DFT results

DFT (r2SCAN) gives an O atom (bonded to 1 In, 1 Ga and 2 Zn; 3.29 Å from the defect) at an O vacancy (charge 0; the missing O was bonded to 1 Ga and 2 Zn; nearest metals Ga at 1.4 Å, Zn at 1.6 Å, Zn at 2.4 Å, Zn at 3.2 Å and In at 3.5 Å) in low-density a-InGaZnO₄ model with ρ = 5.24 g·cm⁻³ (remark: not checked against measurements; a learned potential made the glass; with the core hole its sign may differ) an initial-state O 1s binding-energy shift (relative to its element's mean in the defect-free film) of 0.26 eV and an initial-state O 1s binding-energy shift (relative to the same atom without the defect) of -0.04 eV.
DFT (r2SCAN) predicts that an O atom (bonded to 2 In, 1 Ga and 1 Zn; to 1 In, 1 Ga and 1 Zn without the defect; 3.91 Å from the defect) at an O vacancy holding one H (charge +1; as H on metal; the missing O was bonded to 2 In and 2 Ga; nearest metals In at 2.0 Å, Ga at 2.3 Å, In at 2.3 Å, Ga at 2.4 Å and In at 2.9 Å) in a-In–Ga–Zn–O with cation ratio In:Ga:Zn = 3:2:1 (remark: not checked against measurements; a learned potential made the glass; without the cell's charged background, about 0.2 eV higher per unit of positive charge; with the core hole its sign may differ) has an initial-state O 1s binding-energy shift (relative to its element's mean in the defect-free film) of 0.74 eV and an initial-state O 1s binding-energy shift (relative to the same atom without the defect) of 0.35 eV.
DFT (r2SCAN) predicts that an O atom (bonded to 2 Ga; to 3 Ga without the defect; 3.50 Å from the defect) at interstitial H (charge +1; as a hydroxyl; nearest metals Ga at 2.3 Å, Ga at 2.4 Å, Ga at 2.5 Å, Ga at 2.8 Å and Ga at 3.4 Å) in non-crystalline In-Ga oxide of metal composition In:Ga = 1:5 (remark: not checked against measurements; a learned potential made the glass; includes a lasting rearrangement of the glass; without the cell's charged background, about 0.2 eV higher per unit of positive charge; with the core hole its sign may differ) has an initial-state O 1s binding-energy shift (relative to its element's mean in the defect-free film) of -0.39 eV and an initial-state O 1s binding-energy shift (relative to the same atom without the defect) of -0.17 eV.
DFT (r2SCAN) predicts that an O atom (neighbours Zn at 1.86 Å (which has 4 O), Zn at 1.90 Å (5 O), Zn at 1.92 Å (4 O)) in amorphous In-Ga-Zn oxide (In:Ga:Zn = 1:3:6) (defect-free, quenched sample 1) (remark: not checked against measurements; a learned potential made the glass) has an initial-state O 1s binding-energy shift (relative to its element's mean in the defect-free film) of -0.86 eV.
DFT (r2SCAN) gives an O atom (bonded to 3 In and 1 Ga; 3.91 Å from the defect) at interstitial H (charge +1; as a hydroxyl; nearest metals In at 2.3 Å, Ga at 2.6 Å, In at 2.6 Å, In at 2.7 Å and Ga at 2.9 Å) in a-In–Ga–Zn–O with cation ratio In:Ga:Zn = 2:2:1 (remark: not checked against measurements; a learned potential made the glass; without the cell's charged background, about 0.2 eV higher per unit of positive charge; with the core hole its sign may differ) an initial-state O 1s binding-energy shift (relative to its element's mean in the defect-free film) of 0.45 eV and an initial-state O 1s binding-energy shift (relative to the same atom without the defect) of 0.15 eV.
DFT (r2SCAN) predicts that an O atom (bonded to 1 Ga and 2 Zn; 2.52 Å from the defect) at an O vacancy holding one H (charge +1; as H on metal; the missing O was bonded to 2 Ga and 1 Zn; nearest metals Zn at 1.9 Å, Ga at 2.1 Å, Ga at 2.2 Å, Ga at 3.2 Å and Zn at 3.2 Å) in non-crystalline Ga-Zn oxide of metal composition Ga:Zn = 1:1 (remark: not checked against measurements; a learned potential made the glass; without the cell's charged background, about 0.2 eV higher per unit of positive charge; with the core hole its sign may differ) has an initial-state O 1s binding-energy shift (relative to its element's mean in the defect-free film) of -0.19 eV and an initial-state O 1s binding-energy shift (relative to the same atom without the defect) of 0.09 eV.